First-principles data

- the reaction Rh(acac)3* → Rh(CH3C(O)CHC(CH2)O)(acac)2* + H* on Rh(111) precovered with 10.2 Si per nm², 1.57 nm² cell, acac: acetylacetonate: RPBE//rev-vdW-DF2 (remark: the barrier may be too high, as the path starts above the reactants' lowest state; the surface itself rearranges; the reactant is unbound in this method, so this means little) activation energy from the adsorbed reactant 1.78 eV
- monoclinic HfO2 (space group P21/c), N on O's site next to N on O's site, charge -1, spin 1/2, on the O site with 4 Hf at a mean 2.20 Å and the O site with 4 Hf at a mean 2.20 Å, about Ci symmetry, nucleus: Hf with 6 O at 2.04 to 2.26 Å and 1 N at 2.17 Å, 2.17 Å from the atom with the most spin, mean of 2 alike: HSE06 (remark: this charge is never the stable one; the isotropic part lacks core polarization) smallest-magnitude principal value of the ¹⁷⁷Hf hyperfine tensor 8.81 MHz, principal component of A(¹⁷⁷Hf) with the second-largest magnitude 9.55 MHz, principal component of A(¹⁷⁷Hf) with the largest absolute value 15.7 MHz
- In-Ga-Zn oxide (amorphous, 2:1:3 metal atomic ratio), O atom (bonded to 2 In and 2 Zn at 2.01 to 2.30 Å), defect-free, melt-quenched sample 1: r2SCAN with semicore states (remark: such values missed their lab check; a learned potential made the glass) nuclear quadrupole coupling constant C_Q of ¹⁷O -1.86 MHz
- Mo(CH2CHCH2)(CO) adsorbed on the Mo (111) facet: RPBE//rev-vdW-DF2 (remark: the same calculation in rev-vdW-DF2 missed its lab check) formation energy ΔEf with respect to solid molybdenum and gaseous CH4, H2O and H2 3.98 eV
- gas-phase reaction SiH3(NHiPr) → SiH2 + iPrNH2: transition-state theory on ωB97M(2)//PBE0-D3(BJ) (remark: not checked against measurements) log10(k∞/s⁻¹) at 200 °C -19.3, log10(k∞/s⁻¹) at 300 °C -13.6, log10(k∞/s⁻¹) at 400 °C -9.6
- first transition state in the aqueous oxidation of the Ga-As bond of Ga(OH)2(H2O)-AsH2 (a cluster model of GaAs) by HO2⁻, 3 further explicit waters, etchant at 1 mol/L, multistep oxidation; at this point: As-O forms, O-O breaks and 2 H transfers: ωB97M-V/SMD//B3LYP-D4 (remark: probably too high, as this functional overestimates saddles with a long O-O bond) Wiberg bond index of the Ga–As bond to the leaving group 0.81, IAO atomic charge at the Ga centre 1.09 e, IAO charge on the leaving As -0.02 e
- O vacancy (V_O) in an MIM stack of amorphous SiO2 with Pt(111) electrodes, in amorphous SiO2, 3.8 Å from the outermost electrode layer at interface 1, site with 2 Si nearest neighbours, areal density 9.9×10¹³ cm⁻²: HSE06 (remark: one site in one model; run without spin) defect-to-electrode electron transfer (Bader charge analysis) 0.00, shortest distance between Si atoms across the vacancy 2.40 Å
- Si(100)-(2×1), with one F on each dimer atom, etch step (*Ge)(*Si)(*SiF)SiF → the surface without it + SiF2(g) (SiF2 leaving, with its neighbour's F; Ge in place of one of the site's Si neighbours), 1.18 nm² cell: rev-vdW-DF2//r2SCAN+rVV10 (remark: r2SCAN+rVV10 missed its lab check on barriers; a spin crossing wasn't calculated; for the first to leave a perfect terrace; the products lie above the transition state; the saddle covers only part of the step) E_act 3.67 eV, overall energy barrier, desorption included (largest energy rise from any state to any later state) 3.92 eV
- a free-standing (100) film of 5 cation layers cut from α-PbO2-type (Pbcn) TiO2, indexed on a 4.5 × 5.5 × 4.9 Å cell, bare: r2SCAN+rVV10 (remark: this method missed its lab check) interlayer relaxation between cation layers 1 and 2 relative to the bulk (numbered from the surface, averaged over both faces) -1.3 %, interlayer relaxation between cation layers 2 and 3 relative to the bulk (numbered from the surface, averaged over both faces) -0.5 %
- fluorinated monoclinic ZrO2(-111), with 18.0 F per nm², reaction Zr(HCOO)* + 3 F* → Zr vacancy + ZrF3(HCOO)(g) at a top Zr atom (originally bonded to already come out onto the surface, 6.4 Å from its site, and has 6 F), in a rebuilt form of the surface, 1.33 nm² cell: RPBE//r2SCAN+rVV10 (remark: not checked against measurements; includes a rearrangement of the surface; the surface has many rebuilt forms, and lower ones may exist; the surface is metastable, as it has a lower form) energy change on desorption of the etch product 0.01 eV
- gas-phase reaction Ir(EtCp)(chd) → Ir(chd) + EtCp, chd: 1,3-cyclohexadiene: RPBE//PBE0-D3(BJ) (remark: not checked against measurements) ΔH_rxn at 298 K 414.5 kJ/mol
- H segregated at the fcc Ir Σ5 (210)[001] symmetric tilt GB, interstitial impurity, 1.21 impurity atoms per nm²: r2SCAN + Landauer transport (remark: this method missed its lab check on pure metals' clean boundaries; may not be converged) ΔγGB (specific resistance change from the clean GB) -0.008 fΩ m², area-normalized resistance 0.450 fΩ m², electron reflection coefficient R (mean) 48.0 %, specific Landauer conductance (per unit area) 1.068 ×10¹⁵ S/m²
- clean NiSi(010) (Pnma setting, b the shortest axis), reacted NF3 (split into N (on Ni and Si) and 3 × F (on Si)), adsorbed at a surface density of 0.89 × 10¹⁴ per cm²: r2SCAN on r2SCAN+rVV10 geometries (remark: the thin slab distorts; the surface is metastable, as it has a lower form; other products may be lower) surface work function in the presence of the adsorbate 5.26 eV
- the aqueous equilibrium [Sn(H2O)5]²⁺ + C3H4N2 ⇌ [Sn(C3H4N2)(H2O)3]²⁺ + 2 H2O, ligand, in any protonation state: pyrazole: r2SCAN-D4/SMD//B3LYP-D4 with 12 explicit outer waters (remark: the same calculation in ωB97M-V/SMD missed its lab check; the method's mean absolute error on like measurements is 1.9 log units) log10 K_assoc at T = 25 °C 0.1
- α-Si3N4, Cr at an interstitial site: r2SCAN with HSE06 band edges (remark: a lower state may be missing; such peaks were too low in GaN) peak photon energy emitted if electron capture by the +2 charge state is radiative 3.03 eV
- cadmium-doped HfO2 in the polar Pca2_1 phase, Cd on 9.38% of cation sites with compensating V_O on 4.69% of O sites, 0 GPa, one Hf29Cd3O61 quasirandom supercell, spatially uniform +P to −P switching, cross-plane oxygen motion through Pbcm: r2SCAN (remark: not checked against measurements; includes an atom's hop to another site) ferroelectric switching barrier 180.5 meV per formula unit, energy difference between the reversed and initial states at fixed dopant positions 25.3 meV per formula unit, spontaneous polarisation along c, taken as half the switched charge 69.8 μC/cm²
- the gas-phase oxidative addition Co(CO)3 + HCl → CoHCl(CO)3: transition-state theory with Eckart tunneling on PW6B95-D3(BJ)//ωB97X-D3(BJ) (remark: the same calculation in ωB97M-V missed its lab check on rates; overstated, as the saddle lies below the reactants; may be far slower at low pressure) log₁₀[k∞(100 °C)/(cm³ molec⁻¹ s⁻¹)] -11.7, log₁₀[k∞(200 °C)/(cm³ molec⁻¹ s⁻¹)] -11.7, log₁₀[k∞(300 °C)/(cm³ molec⁻¹ s⁻¹)] -11.6, log₁₀[k∞(400 °C)/(cm³ molec⁻¹ s⁻¹)] -11.6
- single interstitial K atom in a-Ta2O5, EF − E_VBM = Eg/2: r2SCAN (remark: not checked against measurements; a learned potential made the glass) equilibrium charge state 1 e
- (Li, Ta)-codoped w-GaN with Li on 8.33% and Ta on 8.33% of cation sites, fully relaxed, single Ga40Li4Ta4N48 SQS: r2SCAN+rVV10 mean Born effective charge of Ga, ⊥ c 2.69 e, Z*33(Ga), mean, with axis 3 along c 2.83 e, mean Born effective charge of Li, ⊥ c 0.95 e, Z*33(Li), mean, with axis 3 along c 1.12 e, mean Born effective charge of Ta, ⊥ c 3.96 e, Z*33(Ta), mean, with axis 3 along c 4.74 e
- amorphous In-Zn oxide (In:Zn = 2:1), In atom (neighbours O at 2.07, 2.08, 2.23, 2.25, 2.43 and 2.59 Å; nearest metal In at 3.29 Å; 5.42 Å from the defect) at an O vacancy (charge +1; the missing O was bonded to 3 In; nearest metals In at 1.8 Å, In at 2.3 Å, In at 3.4 Å, In at 3.6 Å and In at 3.7 Å): r2SCAN (remark: a learned potential made the glass; it may ionize in a larger cell; this form is never the stable one in HSE06) s-projected atomic spin population (PAW sphere) 0.004 electrons, l = 1 projected spin population in the atom's PAW augmentation sphere 0.003 electrons, d contribution to the atomic spin moment inside the PAW sphere 0.001 electrons
- Σ67 (337)[1-10] symmetric tilt grain boundary in fcc Au: PBEsol with spin–orbit coupling + Landauer transport (remark: the same calculation in r2SCAN missed its lab check; a lower structure may exist; may depend on the cell's size; the boundary changed form in its last relaxation) area-normalized resistance 0.129 fΩ m², electron reflection coefficient R (mean) 10.1 %, specific Landauer conductance (per unit area) 0.7830 ×10¹⁵ S/m²
- In-Ga-Zn oxide (amorphous, 5:1:3 metal atomic ratio), In atom (neighbours O at 2.03, 2.10, 2.25 and 2.26 Å; H at 1.85 Å; nearest metal Zn at 3.10 Å; 1.85 Å from the defect) at an O vacancy holding one H (charge +1; as H on metal; the missing O was bonded to 3 In and 1 Zn; nearest metals In at 1.9 Å, In at 2.5 Å, In at 2.5 Å, Zn at 2.6 Å and In at 3.3 Å): LAK on r2SCAN geometries (remark: such values missed their lab check, which had only other elements; a learned potential made the glass; includes a lasting rearrangement of the glass) ¹¹⁵In quadrupolar coupling constant C_Q -269 MHz, η (EFG) 0.50
- interstitial H in amorphous In-Ga-Zn oxide (In:Ga:Zn = 2:1:2), mean over samples: HISS + transition-state theory with r2SCAN prefactors (remark: a learned potential made the glass; the activation energy is too high, to judge by measurements) log10 defect diffusivity (cm²/s), 100 °C, EF at conduction band minimum, trapping at q = -1 -19.8, log10 defect diffusivity (cm²/s), 200 °C, EF at conduction band minimum, trapping at q = -1 -15.8, log10 defect diffusivity (cm²/s), 300 °C, EF at conduction band minimum, trapping at q = -1 -13.3, log10 defect diffusivity (cm²/s), 400 °C, EF at conduction band minimum, trapping at q = -1 -11.5
- rutile SnO2 (space group P42/mnm), N on O's site, in its lowest form at each charge: HSE06 (remark: not checked against measurements) relaxation volume of the defect with charge 0 3.0 Å^3